Computed values

B on P's site in zinc-blende GaP (space group F-43m) (charge -2) was studied in r²SCAN, where its nearest-neighbor B–Ga distance (4 Ga atoms) equals 2.07 Å and its B–Ga stretching force constant for the 4 nearest Ga neighbors equals 8.5 eV/Å².